Simulation summary

According to hybrid DFT (HSE06), the (11-20) face of ordered Cd0.5Hg0.5S0.5Te0.5 [R3m] (d_slab = 6.6 Å) has an electron affinity of 4.1 eV. According to DFT (LDA), a free-standing 2D crystal of ordered GaTe0.5Se0.5 [P63mc] (4 monolayers) (remark: doubtful) has an electron affinity of 5.4 eV. According to DFT (LDA), the (11-20) face of ordered CdS0.5Se0.5 [R3m] (d_slab = 6.4 Å) has an electron affinity of 4.6 eV. At the DFT-PBE level, the (100) face of TaVO5 [Pmn21] (d_slab = 7.5 Å) shows an electron affinity of 4.8 eV.